DFT results

Within rev-vdW-DF2, Sb2SSeTe in C2/m is found to have a cell volume per atom of 28 Å³/atom.
Within r2SCAN, the Ba2GeO2S2 (0 1 0) surface in P2_1/m (15.3-Å-thick slab) is found to have a conduction band minimum below the vacuum level of 2.3 eV.